{"formula": "TiS2", "sg": "R-3m", "xc": "r2SCAN+rVV10", "heat of formation [eV per atom]": -1.5, "experiment": "TiS2 (A (low-temperature solid), P-3m1): formation enthalpy = -1.4064 eV/atom (298 K)"}
{"formula": "Zr2IrSi", "sg": "Amm2", "xc": "DFT (r2SCAN)", "heat of formation [eV per atom]": -1.0}
{"formula": "K2Cd(SeCN)4·2H2O", "sg": "C2/c", "xc": "r2SCAN+rVV10", "heat of formation [eV per atom]": -0.4}
{"formula": "EuPaI6", "sg": "C2/c", "xc": "r2SCAN+rVV10", "heat of formation [eV per atom]": -1.4}
{"formula": "V6C3N", "sg": "R3", "xc": "DFT (r2SCAN)", "heat of formation [eV per atom]": -0.7}
{"formula": "TlBiHgCl6", "sg": "P-31c", "xc": "r2SCAN+rVV10", "heat of formation [eV per atom]": -1.1}
{"formula": "CeCuIn", "sg": "P-62m", "xc": "DFT (r2SCAN)", "heat of formation [eV per atom]": -0.4}
{"formula": "Rb3Y(IO3)6", "sg": "P-1", "xc": "DFT (r2SCAN)", "heat of formation [eV per atom]": -1.0}
{"formula": "ordered Mg0.5Zn1.5Zr", "sg": "P4/mmm", "xc": "DFT (r2SCAN)", "heat of formation [eV per atom]": -0.2}
{"formula": "HoCoB5O10", "sg": "P2_1/c", "xc": "r2SCAN+U", "heat of formation [eV per atom]": -2.8}
{"formula": "BaGaTaO5", "sg": "C2/c", "xc": "DFT (r2SCAN)", "heat of formation [eV per atom]": -2.9}
{"formula": "Ag4B9Se9", "sg": "P-1", "xc": "DFT (r2SCAN)", "heat of formation [eV per atom]": -0.2}
{"formula": "Ho3FeB7", "sg": "Cmcm", "xc": "DFT (r2SCAN)", "heat of formation [eV per atom]": -0.7}
{"formula": "BaPt2Ga", "sg": "Pmmn", "xc": "DFT (r2SCAN)", "heat of formation [eV per atom]": -0.9}
{"formula": "RbAuSe2", "sg": "Cmcm", "xc": "r2SCAN+rVV10", "heat of formation [eV per atom]": -0.6}
{"formula": "Ca2RhPdZn", "sg": "Imm2", "xc": "DFT (r2SCAN)", "heat of formation [eV per atom]": -0.6}